Calculations on an unsupported (010) nanosheet comprising 6 cationic layers of m-Hf₀.₅Zr₀.₅O₂ (P21/c) (alternating Hf and Zr planes, 1 HF adsorbed per 27 Å² cell on each surface) with HSE06 on r²SCAN+rVV10 geometries (remark: not checked against measurements; sensitive to the arrangement of H; the k-mesh can miss a band edge) yield an ionization energy averaged over both surfaces of 8.64 eV, an electron affinity χ (two-surface average) of 3.08 eV and a theoretical band gap (counting any surface states) of 5.56 eV.
With one-shot HSE06 on r²SCAN+rVV10 orbitals and geometries, we obtain for a free-standing (111) film of 5 cation layers cut from polar orthorhombic (Pca21) ZrO2 (polar axis c, with 2 × (OH⁻ added on the positive face and H⁺ added on the negative face) per 46 Å² cell) (remark: not checked against measurements; sensitive to the arrangement of H; the k-mesh can miss a band edge) an ionization potential of the positively poled surface of 6.50 eV, an IE of the P⁻ face of 6.48 eV, a depth of the conduction band minimum below the vacuum level of the positive polar face of 1.10 eV, an EA of the negatively polarized surface of 1.09 eV and a theoretical band gap (counting any surface states) of 5.40 eV.